Computed values

tetragonal Ti-Ni-In compound TiNi2In5 (I4/mmm) was studied in r²SCAN, where its atomic volume equals 18.1 Å3/atom.
Within r²SCAN, trigonal V4Pt2CN (P-3m1) is found to have a shear modulus of elasticity of 123 GPa, a Young modulus of 318 GPa, a Poisson's ratio ν of 0.29, a theoretical density of 11.1 g/cm3, a bulk modulus of 249 GPa and a universal elastic anisotropy index of 0.05.